formula; symmetry; case; theory; remark; result
Ga3AlP4; P-43m; interstitial Ar, an ordered alloy; r2SCAN with HSE06 band edges; "the carriers may be the host's own; a lower state may be missing"; "(0/2+) thermodynamic transition level above the valence band edge 0.62 eV; (0/2+) thermodynamic transition level below the conduction band edge 1.67 eV"
amorphous ternary oxide containing indium and zinc in a mole ratio of 1 to 1; -; "O atom (bonded to 2 In and 2 Zn; 3.41 Å from the defect) at an O vacancy holding one H (charge -1; as H on metal; the missing O was bonded to 1 In and 2 Zn; nearest metals Zn at 1.7 Å, Zn at 1.9 Å, In at 2.1 Å, Zn at 3.3 Å and Zn at 3.5 Å)"; HSE06 on r2SCAN geometries; "such values missed their lab check; a learned potential made the glass; it may ionize in a larger cell; metals trap two of the electrons, and in HSE06 such forms are almost never as stable as charge +1"; electric quadrupole coupling constant C_Q of the O-17 nucleus -1.06 MHz